Relaxed structures from a DFT study of these cases:
- a 2-atom Ir cluster on α-cristobalite SiO2(101) with 2.4 OSiMe3 and 2.4 OH per nm²
- a single Ir adatom on α-cristobalite SiO2(101) with 2.4 OSiMe3 and 2.4 OH per nm²
- a 3-atom Ir cluster on α-cristobalite SiO2(101) with 2.4 OSiMe3 and 2.4 OH per nm²
- a 4-atom Ir cluster on α-cristobalite SiO2(101) with 2.4 OSiMe3 and 2.4 OH per nm²
- a 5-atom Ir cluster on α-cristobalite SiO2(101) with 2.4 OSiMe3 and 2.4 OH per nm²
- a 6-atom Ir cluster on α-cristobalite SiO2(101) with 2.4 OSiMe3 and 2.4 OH per nm²

They can include metastable forms and reference structures, such as a clean host or a free molecule. Learned potentials proposed many of the starting structures, and made any amorphous part.

A slab (C12H48Ir4O64Si36), relaxed in PBEsol with the first 40 atoms held:
164
Lattice="12.8567 0 0 -2.0524 12.6918 0 0 0 30.6" pbc="T T F"
H 7.08 2.814 2
H 3.353 5.987 2
H -0.375 9.16 2
H 8.755 12.333 2
H 1.73 0.184 2.474
H 10.859 3.357 2.474
H 7.132 6.53 2.474
H 3.405 9.703 2.474
O 5.86 1.102 3.332
O 2.133 4.275 3.332
O 11.262 7.448 3.332
O 7.535 10.621 3.332
Si 6.589 2.542 3.355
Si 2.862 5.715 3.355
Si -0.866 8.888 3.355
Si 8.264 12.061 3.355
Si 2.254 0.294 3.843
O 9.266 0.518 3.774
Si 11.383 3.467 3.843
O 5.539 3.691 3.774
Si 7.656 6.64 3.843
O 1.812 6.864 3.774
Si 3.929 9.813 3.843
O 10.942 10.037 3.774
O 0 2.816 3.898
O 9.129 5.989 3.898
O 5.402 9.162 3.898
O 1.675 12.335 3.898
Si 5.232 0.017 4.345
O 2.383 1.84 4.29
Si 1.505 3.19 4.345
O 11.512 5.013 4.29
Si 10.634 6.363 4.345
O 7.785 8.186 4.29
Si 6.907 9.536 4.345
O 4.058 11.358 4.29
O 7.806 2.577 4.414
O 4.078 5.75 4.414
O 0.351 8.923 4.414
O 9.48 12.096 4.414
Si 9.108 1.725 4.846
Si 1.657 8.069 4.836
O 10.416 2.675 4.886
Si 5.371 4.885 4.861
O 6.685 5.838 4.883
O 2.961 9.025 4.882
Si 10.782 11.233 4.86
O -0.768 12.19 4.882
O 5.262 0.658 5.844
O 1.535 3.869 5.831
O 10.683 6.899 5.891
O 6.932 10.152 5.857
O 8.901 1.129 6.339
O 5.12 4.261 6.336
O 1.459 7.444 6.308
O 10.597 10.607 6.347
O 0.453 1.919 7.085
O 2.11 11.421 7.202
Si 4.819 0.206 7.339
Si 1.105 3.396 7.329
O 5.913 8.21 7.278
O 9.539 5.051 7.4
Si 10.248 6.51 7.412
Si 6.52 9.71 7.368
O 7.32 3.638 7.646
O 3.684 6.901 7.715
Si 2.194 7.522 7.743
O 11.107 0.591 7.755
Si 9.585 1.13 7.799
Si 5.829 4.265 7.797
O -0.088 10.067 7.825
Si -1.585 10.685 7.825
O 9.186 7.613 7.942
O 3.725 1.211 7.977
O 0.035 4.417 8.008
O 5.395 10.71 7.977
Si 12.64 0.937 8.195
O 6.098 0.223 8.336
O 2.386 3.413 8.315
Si 5.17 7.189 8.298
O 2.303 9.045 8.279
Si 1.429 10.409 8.275
O -1.477 12.226 8.315
O 9.621 2.644 8.448
Si 8.718 4.04 8.373
O 5.977 5.785 8.35
O 7.801 9.79 8.356
O 11.494 6.544 8.46
O 1.29 6.65 8.743
O 8.723 0.196 8.784
Si 3.586 2.52 8.93
O 4.96 3.391 8.853
Si -0.035 5.741 8.947
Si 9.041 8.905 8.91
O 10.38 9.822 8.865
Si 5.289 12.044 8.898
O -0.083 1.81 9.55
O 8.403 4.625 9.841
O 5.119 7.837 9.794
O 1.413 11.049 9.773
H 2.272 11.14 10.22
Ir 10.719 2.388 10.407
H 3.205 6.278 10.424
O 8.749 8.479 10.439
O 3.248 2.138 10.461
H 5.629 7.353 10.469
O 5.016 11.744 10.464
H 12.569 1.655 10.599
H 8.992 4.216 10.574
O -0.015 5.561 10.581
H 1.349 8.555 10.685
H 10.125 5.889 10.873
H 7.874 10.625 11.023
H 8.102 12.417 11.044
H 2.866 4.663 11.091
H 7.019 6.043 11.099
C 2.809 5.743 11.297
C 0.942 8.142 11.618
C 7.681 11.549 11.585
Si 1.072 6.282 11.689
H 11.172 7.145 11.742
H -0.09 8.511 11.728
H 7.663 1.619 11.789
Ir 10.975 4.424 11.753
C 10.268 6.524 11.839
Si 8.752 7.637 11.86
Si 5.884 11.86 11.897
H 1.146 11.964 11.886
C 7.198 6.627 12.019
H 2.788 12.677 11.974
Si 3.108 1.747 12.061
H 3.47 5.963 12.153
H 0.898 0.698 12.298
H 0.788 2.679 12.252
H 6.332 7.26 12.281
C 3.811 0.051 12.364
Ir 11.915 2.271 12.524
Ir 9.429 2.621 12.485
H 1.528 8.563 12.454
H 8.223 11.502 12.544
C 7.814 0.9 12.637
H 5.114 9.61 12.569
C 1.297 1.666 12.659
H 5.069 3.107 12.708
H 7.315 5.888 12.83
H 10.196 5.912 12.809
C 5.096 10.608 13.034
C 4.048 2.975 13.102
H 3.57 3.963 13.148
H 8.871 1.01 13.173
H 9.802 9.468 13.183
H 4.044 10.863 13.242
C 8.932 8.803 13.299
H 7.041 1.038 13.409
C 0.619 5.734 13.414
H 8.037 9.43 13.423
H 1.793 12.542 13.448
H 0.383 4.655 13.463
H 1.37 1.669 13.764
H -0.253 6.274 13.813
H 5.628 10.554 13.998
H 4.131 2.588 14.131
H 1.475 5.95 14.08
H 9.068 8.219 14.225

A slab (C12H48Ir4O64Si36), relaxed in rev-vdW-DF2 with the first 40 atoms held:
164
Lattice="12.8567 0 0 -2.0524 12.6918 0 0 0 30.6" pbc="T T F"
H 7.08 2.814 2
H 3.353 5.987 2
H -0.375 9.16 2
H 8.755 12.333 2
H 1.73 0.184 2.474
H 10.859 3.357 2.474
H 7.132 6.53 2.474
H 3.405 9.703 2.474
O 5.86 1.102 3.332
O 2.133 4.275 3.332
O 11.262 7.448 3.332
O 7.535 10.621 3.332
Si 6.589 2.542 3.355
Si 2.862 5.715 3.355
Si -0.866 8.888 3.355
Si 8.264 12.061 3.355
Si 2.254 0.294 3.843
O 9.266 0.518 3.774
Si 11.383 3.467 3.843
O 5.539 3.691 3.774
Si 7.656 6.64 3.843
O 1.812 6.864 3.774
Si 3.929 9.813 3.843
O 10.942 10.037 3.774
O 0 2.816 3.898
O 9.129 5.989 3.898
O 5.402 9.162 3.898
O 1.675 12.335 3.898
Si 5.232 0.017 4.345
O 2.383 1.84 4.29
Si 1.505 3.19 4.345
O 11.512 5.013 4.29
Si 10.634 6.363 4.345
O 7.785 8.186 4.29
Si 6.907 9.536 4.345
O 4.058 11.358 4.29
O 7.806 2.577 4.414
O 4.078 5.75 4.414
O 0.351 8.923 4.414
O 9.48 12.096 4.414
Si 1.655 8.067 4.839
Si 9.108 1.722 4.853
O 10.418 2.677 4.895
Si 5.369 4.882 4.868
O 6.687 5.837 4.894
O 2.963 9.024 4.891
Si 10.779 11.229 4.867
O -0.767 12.188 4.892
O 5.268 0.668 5.842
O 1.533 3.87 5.835
O 10.688 6.916 5.892
O 6.932 10.166 5.853
O 8.915 1.115 6.347
O 5.099 4.253 6.342
O 1.443 7.424 6.303
O 10.578 10.581 6.345
O 0.418 1.932 7.106
O 2.039 11.446 7.173
Si 4.764 0.228 7.324
Si 1.075 3.414 7.332
O 5.852 8.236 7.263
O 9.499 5.064 7.354
Si 10.207 6.529 7.404
Si 6.475 9.736 7.356
O 7.292 3.623 7.662
O 3.651 6.859 7.738
Si 2.173 7.523 7.742
O 11.092 0.581 7.848
Si 9.569 1.135 7.824
Si 5.802 4.264 7.809
O -0.11 10.012 7.836
Si -1.601 10.66 7.827
O 3.659 1.26 7.908
O 9.131 7.636 7.914
O 5.34 10.755 7.92
O -0.016 4.445 7.975
Si 12.649 0.927 8.228
O 2.326 9.061 8.234
O 5.964 5.794 8.348
Si 5.146 7.196 8.294
Si 1.41 10.403 8.255
O -1.462 12.21 8.286
O 6.01 0.24 8.369
O 2.337 3.453 8.353
Si 8.701 4.056 8.355
O 7.741 9.815 8.369
O 9.611 2.663 8.453
O 11.422 6.548 8.501
O 1.224 6.701 8.748
O 8.653 0.232 8.797
Si 3.543 2.529 8.924
O 4.924 3.401 8.87
Si -0.08 5.753 8.943
Si 8.985 8.916 8.908
O 10.337 9.826 8.876
Si 5.225 12.06 8.887
O 0.022 1.769 9.594
O 8.413 4.699 9.81
O 5.122 7.886 9.779
O 1.402 11.05 9.754
H 3.171 5.923 10.153
H 2.259 11.123 10.208
O 3.239 2.07 10.441
O 8.685 8.475 10.431
O 4.967 11.691 10.444
H 12.502 1.588 10.542
Ir 10.618 2.374 10.506
H 5.427 7.322 10.508
H 8.945 4.281 10.565
O -0.005 5.52 10.573
H 10.175 5.97 10.929
H 0.229 8.457 10.928
H 8.013 12.431 10.921
H 1.994 8.489 10.993
H 2.857 4.47 11.111
C 2.858 5.566 11.14
H 7.875 10.648 11.058
H 7.031 6.036 11.256
C 1.1 8.094 11.497
Si 1.171 6.217 11.611
C 7.65 11.603 11.55
H 11.201 7.261 11.722
H 7.472 1.569 11.847
Ir 10.974 4.438 11.816
H 3.608 5.883 11.883
C 10.311 6.631 11.861
Si 8.759 7.699 11.89
Si 5.834 11.814 11.882
H 2.815 12.614 11.865
Si 3.134 1.685 12.049
H 1.184 11.889 11.983
C 7.231 6.656 12.143
H 0.904 0.637 12.224
H 0.795 2.543 12.305
C 3.885 0.001 12.357
H 6.362 7.29 12.386
H 1.051 8.543 12.502
H 5.257 9.489 12.486
H 8.219 11.668 12.49
C 1.326 1.563 12.646
Ir 11.808 2.255 12.645
Ir 9.344 2.709 12.583
H 5.006 3.232 12.594
C 7.63 0.829 12.659
H 10.306 6.074 12.85
H 7.38 5.967 12.991
C 5.128 10.468 12.974
C 4.059 2.948 13.079
H 9.807 9.613 13.092
H 4.051 10.617 13.145
H 8.601 1.028 13.252
H 3.483 3.865 13.26
C 8.973 8.922 13.286
H 6.804 0.897 13.382
C 0.814 5.718 13.38
H 1.982 12.543 13.438
H 0.699 4.632 13.505
H 8.069 9.518 13.462
H 1.378 1.494 13.746
H -0.092 6.191 13.785
H 1.666 6.062 13.995
H 5.626 10.436 13.955
H 4.301 2.507 14.059
H 9.199 8.369 14.212

A slab (C12H48Ir5O64Si36, net moment 1 μB), relaxed in r2SCAN+rVV10 with the first 40 atoms held:
165
Lattice="12.8567 0 0 -2.0524 12.6918 0 0 0 30.6" pbc="T T F"
H 7.08 2.814 2
H 3.353 5.987 2
H -0.375 9.16 2
H 8.755 12.333 2
H 1.73 0.184 2.474
H 10.859 3.357 2.474
H 7.132 6.53 2.474
H 3.405 9.703 2.474
O 5.86 1.102 3.332
O 2.133 4.275 3.332
O 11.262 7.448 3.332
O 7.535 10.621 3.332
Si 6.589 2.542 3.355
Si 2.862 5.715 3.355
Si -0.866 8.888 3.355
Si 8.264 12.061 3.355
Si 2.254 0.294 3.843
O 9.266 0.518 3.774
Si 11.383 3.467 3.843
O 5.539 3.691 3.774
Si 7.656 6.64 3.843
O 1.812 6.864 3.774
Si 3.929 9.813 3.843
O 10.942 10.037 3.774
O 0 2.816 3.898
O 9.129 5.989 3.898
O 5.402 9.162 3.898
O 1.675 12.335 3.898
Si 5.232 0.017 4.345
O 2.383 1.84 4.29
Si 1.505 3.19 4.345
O 11.512 5.013 4.29
Si 10.634 6.363 4.345
O 7.785 8.186 4.29
Si 6.907 9.536 4.345
O 4.058 11.358 4.29
O 7.806 2.577 4.414
O 4.078 5.75 4.414
O 0.351 8.923 4.414
O 9.48 12.096 4.414
Si 9.101 1.721 4.822
Si 1.649 8.066 4.835
O 10.406 2.671 4.87
Si 5.374 4.889 4.854
O 6.678 5.847 4.866
O 2.954 9.02 4.867
Si 10.78 11.236 4.851
O -0.772 12.188 4.864
O 5.265 0.64 5.835
O 1.588 3.858 5.82
O 10.682 7.012 5.818
O 6.897 10.136 5.863
O 8.883 1.075 6.286
O 5.2 4.278 6.34
O 1.441 7.448 6.303
O 10.591 10.648 6.344
O 0.493 1.936 7.1
O 9.417 5.241 7.246
Si 1.106 3.422 7.304
Si 10.197 6.658 7.313
Si 4.873 0.285 7.361
Si 6.533 9.837 7.416
O 2.216 11.48 7.391
O 5.843 8.382 7.492
O 11.151 0.601 7.594
Si 9.69 1.252 7.66
O 3.634 6.918 7.713
O -0.06 10.153 7.725
Si 5.817 4.364 7.833
O -0.025 4.451 7.829
Si 2.128 7.503 7.757
O 9.171 7.783 7.822
Si -1.561 10.741 7.799
O 3.773 1.325 7.903
O 7.317 3.746 7.865
O 5.502 10.934 8.018
O 9.765 2.8 8.094
Si 12.627 0.972 8.174
Si 8.838 4.116 8.238
O 6.197 0.421 8.283
O 5.95 5.897 8.323
O 11.465 6.622 8.3
O 2.213 9.016 8.311
O 7.848 9.941 8.345
Si 1.424 10.423 8.316
O -1.479 12.272 8.318
O 2.319 3.437 8.366
Si 5.081 7.259 8.356
O 1.23 6.6 8.737
O 8.826 0.45 8.797
O 4.882 3.535 8.847
Si -0.139 5.732 8.809
Si 3.574 2.575 8.919
Si 9.063 9.009 8.869
O 10.431 9.877 8.854
Si 5.358 12.262 8.917
O -0.284 1.851 9.516
O 8.938 4.623 9.793
O 1.39 11.051 9.809
O 4.957 7.817 9.877
H 6.856 2.3 10.002
H 9.723 4.306 10.305
O 8.798 8.454 10.34
O 3.338 2.082 10.418
O -0.382 5.357 10.351
H 12.463 1.578 10.455
H 4.452 7.294 10.505
H 1.082 10.498 10.532
O 5.21 12.109 10.507
Ir 9.907 1.077 10.658
H -0.671 12.427 10.677
H 1.067 8.242 10.804
H 2.589 6.032 10.968
H -0.697 8.277 10.974
C 6.895 2.22 11.097
H 9.511 11.8 11.08
H 7.144 6.252 11.443
C 0.233 7.947 11.448
H 2.937 12.339 11.36
Si 7.84 0.667 11.533
H 5.858 2.21 11.453
H 6.705 10.173 11.548
C 1.536 0.177 11.66
H 2.166 4.477 11.667
Si 0.267 6.077 11.705
C 8.776 12.351 11.694
Si 3.079 1.211 11.809
Ir 7.738 3.949 11.761
C 2.057 5.554 11.796
H 0.669 0.847 11.879
Si 8.313 8.318 11.905
H 5.869 8.711 12.018
C 4.495 0.081 12.227
H 8.794 5.874 12.157
C 7.882 6.506 12.218
C 6.764 9.303 12.205
H 8.153 11.665 12.265
Ir 9.792 2.973 12.419
H 0.33 8.473 12.402
H -0.521 12.079 12.415
Ir 11.636 1.312 12.577
H 2.537 5.837 12.735
H 5.234 0.598 12.835
H 10.621 8.334 12.816
H 9.902 9.947 12.839
H 2.054 11.949 12.835
C 9.698 8.885 13.003
H 7.049 3.652 13.117
C 2.879 2.401 13.223
H 1.946 2.964 13.17
C -0.735 5.631 13.198
H 11.179 6.196 13.218
H 7.431 6.414 13.206
H 6.731 9.66 13.238
C 7.742 0.052 13.288
H 3.714 3.105 13.279
H 5.084 11.838 13.342
Ir 11.668 3.702 13.575
H 11.822 0.252 13.726
H -0.244 2.191 13.727
H 6.684 12.536 13.682
H 7.296 0.817 13.927
H -0.177 5.929 14.109
H 9.438 8.757 14.056
H 2.86 1.833 14.158

A slab (C12H48Ir6O64Si36, net moment 2 μB), relaxed in r2SCAN+rVV10 with the first 40 atoms held:
166
Lattice="12.8567 0 0 -2.0524 12.6918 0 0 0 30.6" pbc="T T F"
H 7.08 2.814 2
H 3.353 5.987 2
H -0.375 9.16 2
H 8.755 12.333 2
H 1.73 0.184 2.474
H 10.859 3.357 2.474
H 7.132 6.53 2.474
H 3.405 9.703 2.474
O 5.86 1.102 3.332
O 2.133 4.275 3.332
O 11.262 7.448 3.332
O 7.535 10.621 3.332
Si 6.589 2.542 3.355
Si 2.862 5.715 3.355
Si -0.866 8.888 3.355
Si 8.264 12.061 3.355
Si 2.254 0.294 3.843
O 9.266 0.518 3.774
Si 11.383 3.467 3.843
O 5.539 3.691 3.774
Si 7.656 6.64 3.843
O 1.812 6.864 3.774
Si 3.929 9.813 3.843
O 10.942 10.037 3.774
O 0 2.816 3.898
O 9.129 5.989 3.898
O 5.402 9.162 3.898
O 1.675 12.335 3.898
Si 5.232 0.017 4.345
O 2.383 1.84 4.29
Si 1.505 3.19 4.345
O 11.512 5.013 4.29
Si 10.634 6.363 4.345
O 7.785 8.186 4.29
Si 6.907 9.536 4.345
O 4.058 11.358 4.29
O 7.806 2.577 4.414
O 4.078 5.75 4.414
O 0.351 8.923 4.414
O 9.48 12.096 4.414
Si 9.106 1.721 4.83
Si 1.651 8.069 4.827
Si 10.778 11.233 4.847
O 10.404 2.681 4.866
Si 5.371 4.888 4.855
O 6.681 5.839 4.867
O 2.956 9.018 4.868
O -0.774 12.187 4.865
O 5.285 0.644 5.834
O 1.524 3.846 5.835
O 10.722 6.97 5.846
O 6.9 10.147 5.856
O 8.909 1.087 6.289
O 5.14 4.306 6.344
O 1.44 7.446 6.294
O 10.585 10.585 6.313
O 0.382 1.941 7.143
O 9.411 5.179 7.208
O 2.089 11.446 7.202
Si 4.799 0.23 7.32
Si 1.068 3.389 7.321
Si 10.188 6.595 7.318
O 5.834 8.281 7.332
Si 6.484 9.766 7.375
Si 9.59 1.194 7.745
O 3.619 6.894 7.726
Si 2.14 7.527 7.736
O 11.078 0.587 7.755
O 3.696 1.282 7.835
O 7.264 3.712 7.771
Si 5.765 4.325 7.836
O 9.148 7.707 7.819
O -0.11 10.051 7.785
Si -1.598 10.692 7.78
O -0.02 4.426 7.955
O 5.397 10.787 8.01
Si 12.591 0.926 8.239
O 9.682 2.752 8.181
Si 8.774 4.065 8.18
Si 1.397 10.425 8.239
O -1.48 12.232 8.22
O 2.309 3.417 8.343
Si 5.089 7.241 8.321
O 2.253 9.047 8.265
O 6.035 0.255 8.352
O 5.904 5.845 8.396
O 11.394 6.531 8.405
O 7.768 9.826 8.352
O 8.648 0.354 8.722
O 1.194 6.673 8.724
O 4.869 3.439 8.836
Si -0.12 5.757 8.847
O 10.367 9.842 8.826
Si 3.536 2.507 8.883
Si 9.021 8.945 8.863
Si 5.273 12.147 8.902
O -0.107 1.518 9.707
O 8.826 4.664 9.724
O 1.478 11.148 9.685
O 5.015 7.829 9.832
H 8.499 5.553 9.913
H 8.539 12.083 9.931
H 4.811 8.761 9.95
H 12.268 2.296 10.131
O 8.793 8.328 10.318
O 3.252 2 10.365
H 0.927 10.838 10.407
O -0.167 5.517 10.497
O 5.118 11.83 10.477
H -0.327 8.42 10.576
H -0.696 12.262 10.571
H 3.05 6.292 10.706
H 1.431 8.613 10.675
C 8.577 11.849 11.008
H 8.035 10.913 11.141
C 0.551 8.25 11.208
H 9.624 11.725 11.284
H 2.509 4.744 11.363
Ir 9.423 3.474 11.477
Ir 11.793 3.855 11.478
C 2.501 5.825 11.524
Ir 9.832 0.944 11.645
H 2.648 12.21 11.572
C -0.548 12.619 11.589
Si 0.758 6.446 11.655
Si 2.885 1.177 11.757
Si 5.739 12.655 11.816
H 0.541 0.352 11.901
H 5.175 3.44 11.976
H 10.006 6.142 12.006
Si 8.688 8.259 11.973
H 6.573 9.56 12.024
H 10.74 9.644 12.046
H 8.266 5.813 12.131
H 6.281 7.825 12.106
H 0.424 8.84 12.12
H -0.338 11.769 12.25
C 4.391 0.252 12.318
Ir 7.415 2.215 12.295
H 3.05 6.021 12.449
C 9.064 6.5 12.437
H 5.238 0.924 12.491
C 6.935 8.626 12.456
H 1.402 2.904 12.707
C 5.852 3.377 12.842
C 9.954 9.385 12.76
Ir 11.815 2.092 12.988
C 2.346 2.432 13.023
H 4.629 10.735 12.988
H 6.217 4.384 13.071
H 9.518 10.32 13.113
H 3.075 3.224 13.198
C 5.266 11.573 13.274
H 2.134 12.42 13.256
C 0.075 6.189 13.361
H -0.989 6.423 13.426
H 9.152 6.38 13.521
H 6.833 8.702 13.541
Ir 9.539 2.378 13.626
H 10.424 8.886 13.612
H 5.306 2.993 13.709
H 0.22 5.178 13.745
H 6.171 11.19 13.748
H 2.148 1.936 13.978
H 0.61 6.887 14.018
H 4.742 12.177 14.017
